Simulation summary

CaAgScS3 in P21/m
functional: r2SCAN
root-mean-square displacement of scandium atoms along a at 298 K: 0.096 Å
rms displacement of Sc along the b axis at 298 K: 0.090 Å
u_rms,∥c(Sc, 298 K): 0.119 Å
root-mean-square displacement of sulfur atoms along a at 298 K: 0.133 Å
rms displacement of S along the b axis at 298 K: 0.098 Å
u_rms,∥c(S, 298 K): 0.128 Å